Sb$_{4}$S$_{3}$SeTe$_{2}$ (space group R3m, rhombohedral) by MACE-MPA-0+D3(BJ) (machine-learned potential) → bulk modulus 34 GPa
Ta$_{15}$Pb$_{2}$O$_{32}$ (space group R$\bar{3}$, rhombohedral) by r2SCAN (remark: doubtful: the cell is unstable against strain in DFT) → bulk modulus 122 GPa
BaNaBO$_{3}$ (space group C2/m, monoclinic) by SevenNet-l3i5 (machine-learned potential) → bulk modulus 64 GPa
Sc4IrCu2In (space group R-3m) by PBEsol → bulk modulus 106 GPa